Simulation summary

Formula  System  Theory  Remark  Result
Si(110), with one H on each top Si atom, then modified (added H: 1.6 per nm²)  recoil ejection of H from the surface, kick along the outward normal to the H atom, which has 1 H-Si bond to the surface and is outermost, 1.25 nm² cell at 0 K  DFT (r2SCAN)  this method missed its lab check on differences between elements' cohesive energies  energy cost of removing a neutral hydrogen atom with all atomic positions fixed 3.64 eV
α-quartz SiO2(10-10) with 7.6 vicinal silanols per nm²  recoil ejection of Si(OH) from the surface, kick along the outward normal to the group Si(OH) as a whole, which has 3 Si-O bonds to the surface and whose Si lies 1.35 Å below the highest atom, 1.31 nm² cell at 0 K  PBEsol on r²SCAN geometries  not checked against measurements  energy cost of removing a neutral Si(OH) group with both fragment and surface held rigid 16.63 eV
initially bare Pt(111), then modified (added Cl: 1.2 per nm²)  recoil ejection of Cl from the surface, kick along the outward normal to the Cl atom, which has 3 Cl-Pt bonds to the surface and is outermost, 0.80 nm² cell at 0 K  RPBE on r²SCAN geometries  the same calculation in r2SCAN missed its lab check on differences between elements' cohesive energies  energy cost of removing a neutral chlorine atom with all atomic positions fixed 2.40 eV
fluorinated monoclinic HfO2(-111), with 18.3 F per nm²  recoil ejection of O from the surface, kick along the outward normal to the O atom, which has 3 O-Hf bonds to the surface and lies 1.84 Å below the highest atom, 1.31 nm² cell at 0 K  DFT (r2SCAN)  not checked against measurements  energy cost of removing a neutral oxygen atom with all atomic positions fixed 9.90 eV
clean Pd(100)  recoil ejection of Pd from the surface, kick along the outward normal to the Pd atom, which has 8 Pd-Pd bonds to the surface and is outermost, 1.21 nm² cell at 0 K  RPBE on r²SCAN geometries  the same calculation in r2SCAN missed its lab check on differences between elements' cohesive energies  energy cost of removing a neutral palladium atom with all atomic positions fixed 3.60 eV
initially adsorbate-free Al(111) slab with F added at an areal density of 3.6 nm⁻²  recoil ejection of AlF from the surface, kick along the outward normal to the group AlF as a whole with ligands that it shared with its neighbours, which has 8 Al-Al and 1 F-Al bonds to the surface and whose Al lies 3.72 Å below the highest atom, 0.83 nm² cell at 0 K  RPBE on r²SCAN geometries  the same calculation in r2SCAN missed its lab check on differences between elements' cohesive energies  energy cost of removing a neutral AlF group with both fragment and surface held rigid 2.82 eV
initially clean a-InGaZnO$_4$ carrying 0.9 HCl per square nanometre  recoil ejection of Cl from the surface, kick along the outward normal to the Cl atom, which has 2 Cl-Zn bonds to the surface and is outermost, 1.16 nm² cell at 0 K  DFT (r2SCAN)  not checked against measurements; not converged with the k-mesh; a learned potential made the glass  energy cost of removing a neutral chlorine atom with all atomic positions fixed 4.67 eV
monolayer of MoS2, then modified (S replaced by 2 O: 5.7 per nm²)  recoil ejection of SO2 from the surface, kick along the outward normal to the group SO2 as a whole, which has 2 S-O bonds to the surface and whose S lies 0.71 Å below the highest atom, 1.40 nm² cell at 0 K  PBEsol on r²SCAN geometries  not checked against measurements  energy cost of removing a neutral SO$_2$ group with both fragment and surface held rigid 4.01 eV
Ru(0001), with a quarter layer of O in hcp hollows (2×2)  recoil ejection of O from the surface, kick 25° from the outward normal at a random open azimuth to the O atom, which has 3 O-Ru bonds to the surface and is outermost, 1.01 nm² cell at 0 K  RPBE on r²SCAN geometries  the same calculation in r2SCAN missed its lab check on differences between elements' cohesive energies  energy cost of removing a neutral oxygen atom with all atomic positions fixed 5.53 eV
bare hexagonal La2O3(0001)  recoil ejection of O from the surface, kick along the outward normal to the O atom, which has 3 O-La bonds to the surface and is outermost, 1.20 nm² cell at 0 K  r²SCAN+rVV10 on r²SCAN geometries  not checked against measurements; may be of another electronic state than r2SCAN's  energy cost of removing a neutral oxygen atom with all atomic positions fixed 9.95 eV
initially adsorbate-free Cu(110) slab with S added at an areal density of 1.4 nm⁻²  recoil ejection of S from the surface, kick along the outward normal to the S atom, which has 5 S-Cu bonds to the surface and is outermost, 0.72 nm² cell at 0 K  DFT (r2SCAN)  this method missed its lab check on differences between elements' cohesive energies  energy cost of removing a neutral sulfur atom with all atomic positions fixed 5.23 eV
fluorinated bixbyite In2O3(111), with 10.1 F per nm²  recoil ejection of O from the surface, kick along the outward normal to the O atom, which has 4 O-In bonds to the surface and lies 2.36 Å below the highest atom, 1.78 nm² cell at 0 K  RPBE on r²SCAN geometries  not checked against measurements  energy cost of removing a neutral oxygen atom with all atomic positions fixed 5.93 eV
β-Si$_3$N$_4$(0001) with surface densities of 6.0 nm⁻² NH$_2$ and 6.0 nm⁻² NH, further modified by 0.7 nm⁻² of added HCl  recoil ejection of Si(NH3) from the surface, kick along the outward normal to the group Si(NH3) as a whole, which has 3 Si-N bonds to the surface and whose Si lies 2.70 Å below the highest atom, 1.50 nm² cell at 0 K  RPBE on r²SCAN geometries  not checked against measurements  energy cost of removing a neutral Si(NH$_3$) group with both fragment and surface held rigid 14.06 eV
initially clean Ge(100)-p(2×2) (asymmetric dimers) with 1.6 Br/nm² added  recoil ejection of Br from the surface, kick along the outward normal to the Br atom, which has 1 Br-Ge bond to the surface and is outermost, 1.28 nm² cell at 0 K  RPBE on r²SCAN geometries  the same calculation in r2SCAN missed its lab check on differences between elements' cohesive energies  energy cost of removing a neutral bromine atom with all atomic positions fixed 2.94 eV
clean (100) surface of TiC  recoil ejection of Ti from the surface, kick along the outward normal to the Ti atom, which has 5 Ti-C bonds to the surface and lies 0.10 Å below the highest atom, 0.75 nm² cell at 0 K  DFT (r2SCAN)  not checked against measurements; the free atom's calculated spin isn't the real one's  energy cost of removing a neutral titanium atom with all atomic positions fixed 13.46 eV
bare GaN(10-10)  recoil ejection of N from the surface, kick along the outward normal to the N atom, which has 3 N-Ga bonds to the surface and is outermost, 0.99 nm² cell at 0 K  RPBE on r²SCAN geometries  not checked against measurements  energy cost of removing a neutral nitrogen atom with all atomic positions fixed 6.42 eV
reconstructed OH-terminated amorphous Al$_2$O$_3$ surface with 7.2 HCl/nm² added  recoil ejection of HCl from the surface, kick along the outward normal to the group HCl as a whole, which has no covalent bonds to the surface and whose Cl is outermost, 1.11 nm² cell at 0 K  DFT (r2SCAN)  not checked against measurements; a learned potential made the glass  energy cost of removing a neutral HCl group with both fragment and surface held rigid 0.36 eV
initially bare W(110), then modified (added O: 1.2 per nm²)  recoil ejection of WO from the surface, kick along the outward normal to the group WO as a whole with ligands that it shared with its neighbours, which has 10 W-W and 2 O-W bonds to the surface and whose W lies 1.16 Å below the highest atom, 0.85 nm² cell at 0 K  PBEsol on r²SCAN geometries  the same calculation in r2SCAN missed its lab check on differences between elements' cohesive energies  energy cost of removing a neutral WO group with both fragment and surface held rigid 13.62 eV
rearranged form of bare β-Ga2O3(010)  recoil ejection of Ga from the surface, kick along the outward normal to the Ga atom, which has 4 Ga-O bonds to the surface and lies 0.29 Å below the highest atom, 1.37 nm² cell at 0 K  DFT (r2SCAN)  not checked against measurements  energy cost of removing a neutral gallium atom with all atomic positions fixed 11.19 eV
bare cubic TaN(100)  recoil ejection of N from the surface, kick 50° from the outward normal at a random open azimuth to the N atom, which has 5 N-Ta bonds to the surface and is outermost, 0.77 nm² cell at 0 K  RPBE on r²SCAN geometries  not checked against measurements  energy cost of removing a neutral nitrogen atom with all atomic positions fixed 7.07 eV
dimerized Si$_{0.5}$Ge$_{0.5}$(100) (2×1) with one Cl adsorbed on every dimer atom  recoil ejection of SiCl from the surface, kick along the outward normal to the group SiCl as a whole, which has 2 Si-Si and 1 Si-Ge bonds to the surface and whose Si lies 2.10 Å below the highest atom, 1.22 nm² cell at 0 K  r²SCAN+rVV10 on r²SCAN geometries  not checked against measurements  energy cost of removing a neutral SiCl group with both fragment and surface held rigid 6.28 eV
freestanding 1L h-BN  recoil ejection of B from the surface, kick along the outward normal to the B atom, which has 3 B-N bonds to the surface and is outermost, 4.06 nm² cell at 0 K  r²SCAN+rVV10 on r²SCAN geometries  not checked against measurements  energy cost of removing a neutral boron atom with all atomic positions fixed 16.97 eV
4H-SiC(0001), with one H on each top Si atom  recoil ejection of SiH from the surface, kick 50° from the outward normal at a random open azimuth to the group SiH as a whole, which has 3 Si-C bonds to the surface and whose Si lies 1.49 Å below the highest atom, 0.98 nm² cell at 0 K  HSE06 on r²SCAN geometries  not checked against measurements  energy cost of removing a neutral SiH group with both fragment and surface held rigid 10.54 eV
initially adsorbate-free Mo(110) slab with S added at an areal density of 4.8 nm⁻²  recoil ejection of Mo from the surface, kick along the outward normal to the Mo atom, which has 10 Mo-Mo and 1 Mo-S bonds to the surface and lies 1.83 Å below the highest atom, 0.84 nm² cell at 0 K  RPBE on r²SCAN geometries  the same calculation in r2SCAN missed its lab check on differences between elements' cohesive energies  energy cost of removing a neutral molybdenum atom with all atomic positions fixed 6.85 eV
clean (110) surface of In$_{0.5}$Ga$_{0.5}$As  recoil ejection of In from the surface, kick 25° from the outward normal at a random open azimuth to the In atom, which has 3 In-As bonds to the surface and lies 0.71 Å below the highest atom, 1.46 nm² cell at 0 K  PBEsol on r²SCAN geometries  not checked against measurements  energy cost of removing a neutral indium atom with all atomic positions fixed 5.65 eV
hydroxylated MgO(111), with 13.1 bridging OH per nm²  recoil ejection of Mg from the surface, kick along the outward normal to the Mg atom, which has 6 Mg-O bonds to the surface and lies 2.02 Å below the highest atom, 0.91 nm² cell at 0 K  PBEsol on r²SCAN geometries  not checked against measurements  energy cost of removing a neutral magnesium atom with all atomic positions fixed 11.42 eV
AlN(0001), with NH2 on three in four of the top Al atoms and NH3 on the rest  recoil ejection of NH2 from the surface, kick along the outward normal to the group NH2 as a whole, which has 1 N-Al bond to the surface and whose N lies 0.57 Å below the highest atom, 1.00 nm² cell at 0 K  RPBE on r²SCAN geometries  not checked against measurements  energy cost of removing a neutral NH$_2$ group with both fragment and surface held rigid 3.92 eV